Simulation summary

dried amorphous SiO2, with strained, exposed Si and 1.4 free OH per nm², bis(ethylcyclopentadienyl)ruthenium adsorbed on a full inhibitor layer of aniline (bound by aniline → C6H6N* + H*; 1.4 per nm²), 1.45 nm² cell; r2SCAN+rVV10 (remark: one patch of a glass that a learned potential made; the slab has a lower form); closest C···H contact, C of the molecule to H of the surface: 2.08 Å; height of the precursor's Ru relative to the undisturbed layer's topmost non-H atom: 1.0 Å; net QTAIM (Bader) charge of the adsorbed species: 0.06 e